DFT results

Compound & Case & Theory & Remark & Result \\
\hline
the aqueous equilibrium [NbO(OH)(H2O)4]²⁺ ⇌ [NbO(OH)2(H2O)3]⁺ + H⁺ & - & DLPNO-CCSD(T)/CBS//B3LYP-D4 plus ωB97M-V/SMD solvation with no outer waters and a literature proton hydration energy & the same calculation in ωB97M-V/SMD missed its lab check; the method's mean absolute error on like measurements is 4.4 log units & negative base-10 logarithm of the acid dissociation constant at 25 °C -7.2 \\
solution equilibrium C$_6$H$_9$N$_3$O$_2$ ⇄ C$_6$H$_8$N$_3$O$_2$⁻ + H⁺ (solvent: water) & ligand, in any protonation state: L-histidinate & r²SCAN-D4/SMD//B3LYP-D4 with no outer waters and a literature proton hydration energy & the same calculation in ωB97M-V/SMD missed its lab check; the method's mean absolute error on like measurements is 3.4 log units & negative base-10 logarithm of the acid dissociation constant at 25 °C 12.4 \\
solution equilibrium C$_3$H$_7$NO$_3$ ⇄ C$_3$H$_6$NO$_3$⁻ + H⁺ (solvent: water) & ligand, in any protonation state: L-serinate & ωB97M-V/SMD//B3LYP-D4 with no outer waters and a literature proton hydration energy & this method missed its lab check; the method's mean absolute error on like measurements is 3.0 log units & negative base-10 logarithm of the acid dissociation constant at 25 °C 9.0; ΔG° of reaction at 25 °C 51.2 kJ/mol \\
H⁺ release from aqueous [AlF$_2$(H$_2$O)$_4$]⁺ to form dissolved [AlF$_2$(OH)(H$_2$O)$_3$] & - & ωB97M-V/SMD//B3LYP-D4 with 12 explicit outer waters & this method missed its lab check; the method's mean absolute error on like measurements is 1.6 log units & negative base-10 logarithm of the acid dissociation constant at 25 °C 6.1; ΔG° of reaction at 25 °C 34.9 kJ/mol \\
the aqueous equilibrium C3H5O3⁻ ⇌ C3H4O3²⁻ + H⁺ & ligand, in any protonation state: L-lactate & DLPNO-CCSD(T)/CBS//B3LYP-D4 plus ωB97M-V/SMD solvation with no outer waters and a literature proton hydration energy & the same calculation in ωB97M-V/SMD missed its lab check; the method's mean absolute error on like measurements is 3.2 log units & negative base-10 logarithm of the acid dissociation constant at 25 °C 28.3 \\
H⁺ release from aqueous [Al(OH)$_2$(H$_2$O)$_3$]⁺ to form dissolved [Al(OH)$_3$(H$_2$O)$_2$] & - & ωB97M-V/SMD//B3LYP-D4 with no outer waters and a literature proton hydration energy & this method missed its lab check; the method's mean absolute error on like measurements is 4.1 log units & negative base-10 logarithm of the acid dissociation constant at 25 °C 0.5; ΔG° of reaction at 25 °C 2.9 kJ/mol \\
H⁺ release from aqueous [Ru(C$_3$H$_2$O$_4$)(H$_2$O)$_4$]⁺ to form dissolved [Ru(C$_3$H$_2$O$_4$)(OH)(H$_2$O)$_3$] & ligand, in any protonation state: malonate & ωB97M-V/SMD//B3LYP-D4 with 12 explicit outer waters & this method missed its lab check; the method's mean absolute error on like measurements is 1.6 log units & negative base-10 logarithm of the acid dissociation constant at 25 °C 4.7; ΔG° of reaction at 25 °C 26.9 kJ/mol \\
deprotonation of [VCl(H$_2$O)$_5$]²⁺ in water to give [VCl(OH)(H$_2$O)$_4$]⁺ and H⁺ & - & LC-ωPBE-D3(BJ)/SMD//B3LYP-D4 with no outer waters and a literature proton hydration energy & the same calculation in ωB97M-V/SMD missed its lab check; the method's mean absolute error on like measurements is 4.1 log units & negative base-10 logarithm of the acid dissociation constant at 25 °C -1.8 \\
ionization of [NbOF$_3$(H$_2$O)$_2$] in water to its conjugate base [NbOF$_3$(OH)(H$_2$O)]⁻ and H⁺ & - & PBE0-D3(BJ)/SMD//B3LYP-D4 with 12 explicit outer waters & the same calculation in ωB97M-V/SMD missed its lab check; the method's mean absolute error on like measurements is 2.2 log units & negative base-10 logarithm of the acid dissociation constant at 25 °C 1.8 \\
[Al(C$_2$H$_5$NO$_2$)(OH)(H$_2$O)$_4$]²⁺ = [Al(C$_2$H$_4$NO$_2$)(OH)(H$_2$O)$_3$]⁺ + H$_2$O + H⁺ (aqueous) & ligand, in any protonation state: glycinate & ωB97M-V/SMD//B3LYP-D4 with 12 explicit outer waters plus a DLPNO-CCSD(T) correction found without them & the same calculation in ωB97M-V/SMD missed its lab check; the method's mean absolute error on like measurements is 1.9 log units & negative base-10 logarithm of the acid dissociation constant at 25 °C 1.2 \\
the aqueous equilibrium [Au(OH)2(H2O)2]⁺ ⇌ [Au(OH)3(H2O)] + H⁺ & - & r²SCAN-D4/SMD//B3LYP-D4 with 12 explicit outer waters & the same calculation in ωB97M-V/SMD missed its lab check; the method's mean absolute error on like measurements is 2.6 log units & negative base-10 logarithm of the acid dissociation constant at 25 °C 1.1 \\
aqueous equilibrium HF ⇌ F⁻ + H⁺ & - & r²SCAN-D4/SMD//B3LYP-D4 with no outer waters and a literature proton hydration energy & the same calculation in ωB97M-V/SMD missed its lab check; the method's mean absolute error on like measurements is 3.4 log units & negative base-10 logarithm of the acid dissociation constant at 25 °C 13.5 \\
ionization of [Al(C$_6$H$_5$O$_7$)(H$_2$O)$_3$] in water to its conjugate base [Al(C$_6$H$_5$O$_7$)(OH)(H$_2$O)$_2$]⁻ and H⁺ & ligand, in any protonation state: citrate & r²SCAN-D4/SMD//B3LYP-D4 with no outer waters and a literature proton hydration energy & the same calculation in ωB97M-V/SMD missed its lab check; the method's mean absolute error on like measurements is 4.0 log units & negative base-10 logarithm of the acid dissociation constant at 25 °C 3.7 \\
ionization of [SnCl$_3$(OH)(H$_2$O)$_2$] in water to its conjugate base [SnCl$_3$(OH)$_2$(H$_2$O)]⁻ and H⁺ & - & ωB97M-V/SMD//B3LYP-D4 with no outer waters and a literature proton hydration energy & this method missed its lab check; the method's mean absolute error on like measurements is 4.1 log units & negative base-10 logarithm of the acid dissociation constant at 25 °C -0.2; ΔG° of reaction at 25 °C -1.0 kJ/mol \\
aqueous-phase reaction NbO(C$_2$H$_3$O$_2$)(OH)$_2$(H$_2$O) + H$_2$O → NbO(C$_2$H$_3$O$_2$)(OH)$_3$(H$_2$O)⁻ + H⁺ & ligand, in any protonation state: acetate & ωB97M-V/SMD//B3LYP-D4 with 12 explicit outer waters plus a DLPNO-CCSD(T) correction found without them & the same calculation in ωB97M-V/SMD missed its lab check; the method's mean absolute error on like measurements is 1.9 log units & negative base-10 logarithm of the acid dissociation constant at 25 °C 3.2 \\
H⁺ release from aqueous [FeCl(H$_2$O)$_5$]⁺ to form dissolved [FeCl(OH)(H$_2$O)$_4$] & - & PBE0-D3(BJ)/SMD//B3LYP-D4 with 12 explicit outer waters & the same calculation in ωB97M-V/SMD missed its lab check; the method's mean absolute error on like measurements is 2.2 log units & negative base-10 logarithm of the acid dissociation constant at 25 °C 6.8 \\